| Compound | Space group | System | Functional | Result | experimental value |
|---|---|---|---|---|---|
| V5B6 | Cmmm | (081) surface | DFT (r2SCAN) | γ_surf 3.6 J/m² | - |
| Cu2CdGeTeS3 | Cm | temperature: 300, mass of: Cd, mass: 65.4 | Boltzmann equation in r²SCAN, with Cd's mass set to 65.4 | average lattice thermal conductivity at 300 K (BTE, r2SCAN) with the atomic mass of one element changed 3.93 W/(m·K); largest principal value of the r2SCAN BTE lattice thermal conductivity tensor at 300 K with the mass of one element artificially altered 4.07 W/(m·K); lattice thermal conductivity along the least conductive direction at 300 K (BTE, r2SCAN, one element's atomic mass modified) 3.68 W/(m·K); ratio of κ_ph along the most conductive direction to that along the least conductive at 300 K with one element assigned a different mass (Boltzmann transport, r²SCAN meta-GGA) 1.11; isotopically pure average lattice thermal conductivity at 300 K (r2SCAN, BTE, one element's mass changed) 3.96 W/(m·K); mean relative phonon linewidth at 300 K (BTE, r2SCAN, one element's mass changed) 3.38 % | - |
| HfIn4C4 | P-3m1 | - | DFT (PBEsol) | mass density 8.17 g cm⁻³; E_compound − E_competing phases 874 meV per atom; DOS at E_F 0.13 per eV per atom | - |
| PdAl2 | Fm-3m | - | r²SCAN with the coupling to phonons | γ (r2SCAN, with SOC correction if any) 3.68 mJ/(mol K²) | - |
| Ge2SeS | Pmc21 | temperature: 300, mass of: S, mass: 79.0 | Boltzmann equation in r²SCAN+rVV10, with S's mass set to 79 | relative coherence contribution to the lattice thermal conductivity at 300 K (BTE, r2SCAN, one element's mass changed) 3.00 %; Γ_4ph/Γ_total of heat-carrying phonons at 300 K (r2SCAN, BTE, mass of one element changed) 11.0 %; mean free path above which phonons carry half of the heat at 300 K (Boltzmann transport equation, r²SCAN, altered mass for one element) 24.9 nm; lattice thermal conductivity along the a axis at 300 K from the Boltzmann transport equation in r2SCAN with the atomic mass of one element changed 9.58 W/(m·K); κ_l,b (300 K, BTE, r2SCAN, mass substitution on one element) 3.49 W/(m·K); lattice thermal conductivity along the c axis at 300 K (BTE, r2SCAN, one element's mass modified) 1.50 W/(m·K) | - |
| La4Ga2Sn5 | C2/m | spin-orbit: if heavy | Eliashberg theory (on r²SCAN's linear response, with PBEsol's spin-orbit correction) | clean-limit coherence length (r2SCAN, with any SOC correction) 200 nm; λ_ep⟨(ħω)²⟩ in r²SCAN, including any correction for spin–orbit coupling 62 meV² | - |
| NaSr3 | Pm-3m | - | Meep, on r²SCAN | WGP extinction ratio at 365 nm 4.0 dB; wire-grid transmission for the passed polarisation at 365 nm 42 % | - |
| β-GaS | - | - | HSE06+D3 | E_form -0.8 eV atom⁻¹ | formation enthalpy = -194.1 kJ/mol, or -1.006 eV/atom (298 K) |
| ScHf2Sn | P4/mmm | (113)-oriented surface | DFT (r2SCAN) | γ_surf 1.6 J/m² | - |
| Cu3SiS4 | I-42m | - | DFT (r2SCAN) | London magnetic penetration depth of the defect-free crystal (r2SCAN plus any SOC correction) 89 nm; clean-limit coherence length (r2SCAN, with any SOC correction) 1084 nm; λ_ep⟨(ħω)²⟩ in r²SCAN, including any correction for spin–orbit coupling 284 meV²; r2SCAN logarithmically averaged phonon energy ħω_log, with the spin-orbit coupling correction if any 17.2 meV | - |
| K3LaTe2O9 | P6_3/mmc | - | hybrid DFT (HSE06) | calculated minimum direct band gap 4.75 eV | - |
| AgBi3 | Imm2 | - | DFT (r2SCAN) | mass density 10.30 g cm⁻³; E_compound − E_competing phases 176 meV per atom; cohesive energy (E_coh) 2.25 eV atom⁻¹; DOS at E_F 0.44 per eV per atom | - |